First-principles data

| crystal | symmetry | method | remark | result |
|---|---|---|---|---|
| intermetallic CoIrAg | I4mm | HSE06 | - | DOS within ~0.2 eV of EF 0.350 states/eV per atom; spin polarization near the Fermi level -20.84 %; max. atomic spin moment ms 2.294 Bohr magnetons |
| Heusler TiPd2Sn | - | r²SCAN | - | formation energy per atom -0.61 eV atom⁻¹ |
| lanthanum cadmium silicide La2CdSi | Fm-3m | r²SCAN+D3(BJ) | - | formation energy per atom -0.48 eV atom⁻¹ |
| ScCu4Zn | F-43m | r²SCAN | - | DOS within ~0.2 eV of EF 0.465 states/eV per atom |
| rubidium magnesium antimonide RbMg4Sb3 | P4/mmm | r²SCAN | without LO-TO splitting | highest-frequency Γ mode without LO–TO splitting 279 cm-1 |
| strontium gold phosphide SrAuP | Cmcm | r²SCAN | - | lattice parameter a 4.347 angstrom; lattice parameter b 7.523 angstrom; lattice constant c 8.490 angstrom; density ρ 7.550 g cm⁻³; average nearest-neighbor distance 2.767 angstrom; average distance d_avg from Sr to the 12 nearest atoms 3.286 angstrom |
| CrFe2Pd2 | I4/mmm | r²SCAN | doubtful | softest optical mode frequency at q = 0 (negative if unstable) 93.70 cm-1 |
| Mg4TeSe3 | P63mc | GGA-PBEsol | - | polycrystalline transverse sound velocity 1.972 km s⁻¹; θD from elastic constants 218.2 K |